First-principles data

- Ga3PAs2 [No. 156], neutral P-on-Ga antisite (P_Ga) (site 2 of 6), 36-atom supercell: HSE06 calculated largest spacing between adjacent energy levels near the Fermi level 0.523 eV, calculated energy separation between the highest filled and lowest empty states 0.523 eV
- hexagonal perovskite Ba5Ta4O15, As substituting for O (As_O) (site 3 of 3), sublattice concentration 1/15: DD-r2SCANH calculated largest spacing between adjacent energy levels near the Fermi level 1.043 eV, calculated energy separation between the highest filled and lowest empty states 0.000 eV; vs observed: undoped Ba5Ta4O15 (layered perovskite type, P-3m1): band gap = 3.9 eV (powder)
- CsKSeF6 [No. 149]: DD-r2SCANH calculated largest spacing between adjacent energy levels near the Fermi level 8.594 eV, calculated energy separation between the highest filled and lowest empty states 8.594 eV
- ordered Y2Se2.5Te0.5 [No. 12]: r2SCAN+rVV10 calculated largest spacing between adjacent energy levels near the Fermi level 0.438 eV, calculated energy separation between the highest filled and lowest empty states 0.438 eV
- BaPtS6 [No. 2], neutral vacant S site (Va_S) (next to 1 S), 24-atom supercell: mBJ calculated largest spacing between adjacent energy levels near the Fermi level 2.120 eV, calculated energy separation between the highest filled and lowest empty states 2.120 eV
- pyrochlore In2Ge2O7: HISS calculated largest spacing between adjacent energy levels near the Fermi level 4.434 eV, calculated energy separation between the highest filled and lowest empty states 4.434 eV; vs observed: In2Ge2O7 (C2/m): band gap = 4.43 eV
- ordered Ga0.5Al0.5As0.5Sb0.5 [No. 160], neutral As-on-Sb antisite (As_Sb) (next to 1 Al and 3 Ga), 32-atom supercell: HSE06 calculated largest spacing between adjacent energy levels near the Fermi level 0.526 eV, calculated energy separation between the highest filled and lowest empty states 0.526 eV
- MgCdZnS3 [No. 8], Ga substituting for Cd (Ga_Cd), 25% Ga doping: HSE06 calculated largest spacing between adjacent energy levels near the Fermi level 2.553 eV, calculated energy separation between the highest filled and lowest empty states 0.000 eV